First-principles data

SevenNet-0+D3(BJ) (machine-learned potential) gives a 2D form of GaInSSe in #160 (layer number N = 1) an energy of cleavage of 0.3 J/m^2. DFT-PBE gives a neutral Y self-interstitial in AsBrNaY in #123 (32 atoms per supercell) an electronic DOS in a window of about ±0.4 eV centered on the Fermi energy of 0.198 states/eV per atom. DFT-PBEsol predicts that the (100) face of GeO4Si in #12 (thickness t = 13.1 Å) has a ⟨dNN⟩ of 1.789 Å, a geometric slab thickness excluding atomic radii of 11.89 Å and a minimum interatomic distance of 1.679 Å. DFT (LDA) gives the (11-20) face of O3-CrKS2 (thickness t = 7.2 Å) (remark: doubtful: it includes the strain energy of another functional's geometry) a surface energy σ of 0.8 J/m^2.